First-principles data

When monolayer HfSe2 on a polar monolayer of α-In2Se3-type Ga2Se3 (1×1 on 1×1 cells, the polar layer strained to fit, the polar layer's dipole towards HfSe2, which lies on its fourfold side) is calculated with rev-vdW-DF2 with spin-orbit coupling (remark: not checked against measurements; rough, as the gap is nearly or fully closed), the valence band maximum relative to the vacuum above (at 0.28 of the way from Γ to M) is -5.191 eV, the share of the valence band maximum on layer 1 from the bottom is 100 %, the share of the valence band maximum on layer 2 from the bottom is 0.00 %, the conduction band minimum relative to the vacuum above (at M) is -5.197 eV, the share of the conduction band minimum on layer 1 from the bottom is 2 % and the share of the conduction band minimum on layer 2 from the bottom is 98 %.
When an unsupported (001) nanosheet comprising 8 cationic layers of t-ZrO₂ (P42/nmc) (indexed on a 3.6 × 3.6 × 5.2 Å cell, bare) is calculated with one-shot HSE06 on r2SCAN+rVV10 orbitals and geometries (remark: not checked against measurements; the k-mesh can miss a band edge), the ionisation energy (mean of both faces) is 8.37 eV, the electron affinity (mean of both faces) is 3.24 eV and the calculated band gap (counting any surface states) is 5.1 eV.
When the reaction IrCp(CO)2(g) + 2 H2O(g) → Ir(s) + 3/4 CpH(g) + 3/4 CO2(g) + 5/2 CO(g) + 9/4 H2(g) is calculated with r2SCAN+rVV10//rev-vdW-DF2 (remark: this method missed its lab check, putting depositions too far uphill), the electronic reaction energy is 2.87 eV, the reaction free energy with each gas at 1 bar (200 °C) is 0.31 eV, the reaction free energy with each gas at 1 bar (300 °C) is -0.11 eV and the reaction free energy with each gas at 1 bar (400 °C) is -0.53 eV.
We ran r2SCAN-D4//PBE0-D3(BJ) on the gas-phase reaction P(OH)2 → P(OH) + OH (remark: not checked against measurements) and found that its bond dissociation enthalpy at 298 K is 388.9 kJ/mol.